Compound  Symmetry  System  Theory  Result
TiTaPtAl5  Pmm2  -  HSE06 hybrid DFT  ΔE_f -0.55 eV/atom
PtLaI  P-3m1  (0001)-plane biaxial strain: +1.5%  HSE06+D3  frequency of the lowest Γ-point optical mode (negative values denote imaginary frequencies) 40.76 cm^-1